the Hf2In3Ti4 (100) surface (C2/m, #12) (13.8 Å thick) was studied in hybrid DFT (HSE06), where its DOS within ~0.2 eV of E_F equals 0.537 states/eV per atom. The Br_Se defect in Pt2RbSe3 (R-3m, #166) (1/12 substitution) was studied in DFT-PBEsol, where its substitution energy equals 0.68 eV. BaS4SrTl4 (P2/m, #10) was studied in r²SCAN+rVV10, where its volumetric mass density equals 6.498 g/cm³, its mean nearest-neighbour distance equals 2.967 angstrom, its lattice parameter along the a axis equals 7.472 angstrom, its b equals 4.302 angstrom, its c equals 9.637 angstrom and its conventional unit cell angle β equals 105.0 degrees. Ti substituting for Ta in TaPt2Ni (Pmmn) (1 in 8) was studied in HISS, where its DOS within ~0.4 eV of E_F equals 0.350 states/eV per atom. Within DFT (r2SCAN), the RuTa2 (110) surface (P4/mmm, #123) (9.0 Å thick) is found to have a surface energy of 2.59 J/m2. Within MS-B86bl, the (11-20) surface of MnPtGe (P-6m2) (6.4 Å film) (remark: doubtful: it includes the strain energy of another functional's geometry) is found to have a surface energy of 1.29 J/m2. Within r²SCAN+D3(BJ)-ATM, the Ag2CuInS4 (100) surface (I-4, #82) (11.2 Å thick) is found to have a theoretical electronic band gap of 0.00 eV. Within PET-OMat-S (machine-learned potential), Y2Rh3Si (P63/mmc) is found to have an elastic tensor component C44 of 32.99 GPa, a Voigt-Reuss-Hill Poisson ratio ν_VRH of 0.328, a speed of sound (longitudinal, polycrystalline) of 5.016 km/s, a transverse elastic wave velocity in the polycrystal of 2.539 km/s and a Debye temperature from elastic wave velocities of 326.3 K. Within HISS, the W_Ta defect in NbRu6Ta2Ti3 (P-3m1, #164) (1/8 substitution) is found to have a DOS within ~0.4 eV of E_F of 0.513 states/eV per atom. Within DFT-PBEsol, FeNb2V3 (P63/mmc, #194) is found to have an elastic tensor component C33 of 296.9 GPa, an elastic tensor component C44 of 72.76 GPa, a Voigt-Reuss-Hill Poisson ratio ν_VRH of 0.349, a speed of sound (longitudinal, polycrystalline) of 6.372 km/s, a transverse elastic wave velocity in the polycrystal of 3.065 km/s and a Debye temperature from elastic wave velocities of 424.1 K. As2BaCdCs2 (P-4m2, #115) was studied in DFT (r2SCAN), where its bulk modulus K equals 21 GPa. Within DFT (r2SCAN), a (010) film of Mg2CuNiGe2 (about 12 Å thick ({001} on the underlying tetragonal axes), with In for the outermost Mg) is found to have a work function φ of 4.42 eV. Within MACE-MPA-0+D3(BJ) (machine-learned potential), the neutral V_Y defect (site 1 of 2) in InN4ScY2 (C2/m, #12) (pure-element reservoirs, 32-atom supercell) is found to have an E_form of 7.21 eV. Within DFT (r2SCAN), the AlCuLu (10-10) surface (P-62m, #189) (18.1 Å thick) is found to have a mean nearest-neighbour distance of 2.662 angstrom, a slab thickness between the outermost nuclei of 16.96 angstrom and a min. internuclear distance of 2.525 angstrom. Within hybrid DFT (HSE06), the neutral Mg_Sn defect (site 2 of 4) in La2MgSn9 (P4/mmm, #123) (pure-element reservoirs, 24-atom supercell) (remark: doubtful: it includes the strain energy of another functional's geometry) is found to have an E_form of 0.07 eV. As2Sb2Te3 (Pm, #6) was studied in optB88-vdW (remark: doubtful: it includes the strain energy of another functional's geometry), where its mixing energy relative to Sb4Te3 and As4Te3 in the R-3m structure equals 2.123 meV atom⁻¹. Co4Fe6NiPt (P4mm, #99) was studied in SevenNet-0 (machine-learned potential) (remark: doubtful: it relaxed to a cell whose proportions differ from the given one's by over 8%), where its bulk modulus K equals 110 GPa. Within DFT (r2SCAN), the Co2La6Rh (11-20) surface (P-31m, #162) (13.9 Å thick) is found to have a DOS within ~0.2 eV of E_F of 0.956 states/eV per atom. Within DFT (r2SCAN), the Zn_Ni defect (next to 3 Ga, 1 La, 3 Ni and 3 Y) in Ga2LaNi4Y (P-6m2, #187) (1/16 substitution) (remark: doubtful: the result may have an error that comes from the set-up or the analysis) is found to have an average distance from the dopant site to its 10 nearest neighbors of 2.758 angstrom. CrNaSe2 (R3m, #160) was studied in rMS-RPBEl, where its m_e* equals 0.42 m₀. the Ca5SrZn4 (110) surface (P4/mmm, #123) (10.4 Å thick) was studied in hybrid DFT (HSE06) (remark: doubtful: it includes the strain energy of another functional's geometry), where its surface energy equals 0.55 J/m2. C3Ti2Zr (I4/mmm, #139) was studied in BEEF-vdW (remark: doubtful: it includes the strain energy of another functional's geometry), where its formation enthalpy equals -0.81 eV atom⁻¹. The Si_N defect in AsGa4NP2 (Cm, #8) (1/4 substitution) was studied in hybrid DFT (HSE06) (remark: doubtful: it includes the strain energy of another functional's geometry), where its substitution energy equals 1.09 eV. Within hybrid DFT (HSE06), the (110) surface of Co4Ga3Al (P4/mmm) (4.0 Å film) (remark: doubtful: it includes the strain energy of another functional's geometry) is found to have a surface energy of 0.91 J/m2.